Calculated properties

When cadmium at the indium position (CdIn) (site 4 of 5) in In$_5$GaP$_2$Sb$_4$ (Pmm2) (substituted fraction x = 1/10) is calculated with r2SCAN+D3(BJ) (remark: doubtful), the net spin moment of the cell is 0.111 μB and the largest spin moment on one atom is 0.027 μB.
When tungsten at the titanium position (WTi) in Zr$_3$Ti$_3$Ge$_2$P (P$\bar{6}$2m) (substituted fraction x = 1/9) is calculated with GGA-PBEsol, the density of states within about 0.4 eV of the Fermi level is 0.589 states/eV per atom.
When phosphorus at the nitrogen position (PN) (next to 6 Ti) in Ti$_4$NbCN$_4$ (R$\bar{3}$m) (8.33% P doping) is calculated with OFR2, the density of states within about 0.4 eV of the Fermi level is 0.403 states/eV per atom.
We ran HSE03 on nickel at the manganese position (NiMn) (next to 4 Co and 4 Mn) in Mn$_2$CoSn (F$\bar{4}$3m) (substituted fraction x = 1/16) and found that its density of states within about 0.4 eV of the Fermi level is 0.266 states/eV per atom, its spin polarisation near the Fermi level is 1.07 %, its net spin moment of the cell is 68.71 μB and its largest spin moment on one atom is 3.920 μB.
We ran optB86b-vdW on the (110) face of MgLaAgIn (F$\bar{4}$3m) (film 7.7 angstroms in thickness) and found that its density of states within about 0.2 eV of the Fermi level is 0.603 states/eV per atom.
We ran HSE on a freestanding sheet of Sn$_2$NiF$_6$ and found that its electron affinity is 3.04 eV.
When a sheet of Ge2SeTe (P21/m) (2 layers) is calculated with rev-vdW-DF2, the ionization potential is 4.47 eV.
When a neutral Mg vacancy (site 3 of 3) in CaMg5Se6 (C2/m) (36-atom cell, from the pure elements) is calculated with BEEF-vdW (remark: doubtful: it includes the strain energy of another functional's geometry), the formation energy is 4.26 eV.
We ran PBEsol+DMFT on the (100) face of Ti$_2$PdSi$_2$ (P4/mbm) (film 6.2 angstroms in thickness) and found that its largest lasting moment of a d shell in the paramagnet is 0.270 μB, its largest instantaneous moment of a d shell is 1.673 μB and its mass enhancement of the quasiparticles is 1.196.
When a neutral oxygen vacancy (VO) (site 1 of 2) in CaBi$_2$O$_6$ (P4$_2$/mnm) (36-atom supercell, elemental reference states) is calculated with r²SCAN, the formation energy is 1.36 eV.
When chromium at the tantalum position (CrTa) in HfZrTaS$_6$ (P3m1) (substituted fraction x = 1/4) is calculated with HSE03 (remark: doubtful), the net spin moment of the cell is 2.987 μB.
When Mg2V2O7 (C2/m) is calculated with MS1 (remark: doubtful: it includes the strain energy of another functional's geometry), the formation energy is -2.64 eV per atom. Experimentally, Mg2V2O7 (phase not stated) has a formation enthalpy of -2836 kJ/mol, or -2.672 eV/atom (298 K).
We ran rev-vdW-DF2 on a freestanding sheet of Na$_2$HfI$_6$ (R$\bar{3}$) (2L) and found that its ionization potential is 6.65 eV.
When lithium at the tin position (LiSn) in IrSn$_2$ (Fm$\bar{3}$m) (substituted fraction x = 1/16) is calculated with HSE, the density of states within about 0.4 eV of the Fermi level is 0.411 states/eV per atom.
When RbInP (C2/m) is calculated with HSE, the mean electron effective mass is 0.33 electron masses.
When scandium at the titanium position (ScTi) in ZrTi$_4$ (C2/m) (substituted fraction x = 1/24) is calculated with GGA-PBEsol, the density of states within about 0.4 eV of the Fermi level is 1.528 states/eV per atom.
When RhNiCu$_2$ (C2/m) is calculated with GGA-PBEsol, the theoretical band gap is 0.00 eV.
We ran HSE on a neutral hydrogen vacancy (VH) (9-fold site) in GdH$_3$ (P$\bar{3}$c1) (24-atom host supercell) (remark: doubtful) and found that its spin polarisation near the Fermi level is 84.66 %.
We ran GGA-PBEsol on FeNi$_3$ (Fmmm) and found that its net magnetic moment is 1.16 μB per atom. Measurements on FeNi3 (Cu3Au type, Pm-3m) find a saturation moment per atom of 1.2 μB (0 K, ordered state).
When MoPt$_7$N$_{16}$ (P1) (near configuration) is calculated with r²SCAN (remark: doubtful), the largest spin moment on one atom is 0.668 μB and the interaction energy of the pair (negative for attraction) is -0.349 eV.
We ran HSE on the neutral hydrogen interstitial (H$_{\mathrm{i}}$) in Sc$_6$RuBi$_2$ (P$\bar{6}$2m) (27-atom host supercell) and found that its density of states within about 0.4 eV of the Fermi level is 0.599 states/eV per atom.
When the (010) face of K$_2$N$_2$Cl (C2/m) (film 6.3 angstroms in thickness) is calculated with r²SCAN, the surface energy is 0.26 J/m².
We ran GW (G0W0 from r2SCAN) on the (100) face of orthorhombic perovskite CaHfS$_3$ (film 7.0 angstroms in thickness) and found that its theoretical smallest direct gap is 3.907 eV.
When the (110) face of GaGe$_2$Sb (I$\bar{4}$2d) (film 4.2 angstroms in thickness) is calculated with r²SCAN, the mean distance to the nearest neighbour is 2.509 Å, the distance between the film's outermost nuclei is 2.923 Å and the shortest distance between two atoms is 2.463 Å.
When the (11-20) surface of PtCu2Al2 (P3m1) (4.1 Å film) is calculated with r2SCAN+SOC (remark: doubtful: it includes the strain energy of another functional's geometry), the surface energy is 1.46 J/m².
We ran SOGGA on arsenic at the iron position (AsFe) in FeSn$_2$ (Fmmm) (substituted fraction x = 1/12) (remark: doubtful: it includes the strain energy of another functional's geometry) and found that its substitution energy is 2.02 eV.
When a freestanding sheet of CaOBr (C2/m) (2L) is calculated with mBEEF, the ionization potential is 8.12 eV.
We ran r2SCAN+SOC on the (100) face of B11 TiAu (film 8.3 angstroms in thickness) and found that its surface energy is 2.06 J/m².
When a freestanding sheet of NbWS$_2$Te$_2$ (Cm) (1-layer) is calculated with HSE06+D3(BJ) (remark: doubtful: it includes the strain energy of another functional's geometry), the formation energy is -0.53 eV per atom.
When CuMnNiGeO6 (R3) is calculated with PBEsol+DMFT (remark: not the ground state), the largest lasting moment of a d shell in the paramagnet is 2.980 μB and the largest instantaneous moment of a d shell is 3.162 μB.
When the (110) face of Ba$_2$Ca$_3$Ag$_2$ (C2/m) (film 8.4 angstroms in thickness) is calculated with HSE (remark: doubtful: it includes the strain energy of another functional's geometry), the surface energy is 0.46 J/m².
When HfTa$_2$SnSe$_8$ (P2/m) is calculated with DFT-LDA, the density of states within about 0.4 eV of the Fermi level is 0.266 states/eV per atom.